DFT results

## calcite CaCO3 (R-3c), +1.6% biaxial strain in the (0001) plane, other dimensions held
HSE06@PBE results
calculated minimum direct energy gap: 7.401 eV

## CuO (P42/mmc), +1.5% uniaxial strain along [001]
GGA-PBE results
density of states within about 0.2 eV of the Fermi energy: 0.575 states/eV per atom
Fermi velocity averaged over the Fermi surface: 2.863 10⁵ m/s
strain energy per atom: 1.752 meV/atom
axial stress under uniaxial loading (tensile positive): 3.388 GPa

## MgO2Zn (P3m1, No. 156)
GGA-PBE results
remark: without LO-TO splitting
highest optical phonon frequency at Γ: 516 cm^-1

## PbCaCd2O4 (P4/mmm)
GGA-PBE results
average volume per atom: 16 Å3/atom

## vanadium disulfide (VS2) (P-3m1, No. 164)
r2SCAN+rVV10 results
density of states within about 0.2 eV of the Fermi energy: 0.736 states/eV per atom
Fermi velocity averaged over the Fermi surface: 3.065 10⁵ m/s

## PtSi (P63mc)
GGA-PBE results
remark: doubtful: it includes the strain energy of another functional's geometry
energy per atom referenced to the Pnma structure: 283.6 meV/atom

## HfO8Ti2V (Pmmm, No. 47)
GGA-PBE results
density of states within about 0.4 eV of the Fermi energy: 0.218 states/eV per atom
spin polarization around the Fermi energy: 95.88 %
largest single-site spin moment (m_max): 1.139 μ_B

## CuAl2-type FeZr2, applied [001]–[110] shear of +3.38%
rev-vdW-DF2 results
density of states within about 0.2 eV of the Fermi energy: 0.985 states/eV per atom

## Mo2S5Se3W2 (Cm, No. 8), applied [001]–[010] shear of +4.5%
DFT-LDA results
calculated minimum direct energy gap: 1.321 eV

## Mo3S7TeW (P3m1, No. 156), ε_biax = +2% in the (0001) plane, all other strains zero
GFN1-xTB (tight binding) results
calculated minimum direct energy gap: 0.815 eV

## S4Se4Sn3Ti (C2/m, No. 12), -2.4% uniaxial strain parallel to [001]
PET-OMat-S (machine-learned potential) results
strain energy per atom: 3.250 meV/atom
axial stress under uniaxial loading (tensile positive): -1.753 GPa

## CGeSn2 (P-4m2, No. 115)
GGA-PBEsol results
average volume per atom: 22 Å3/atom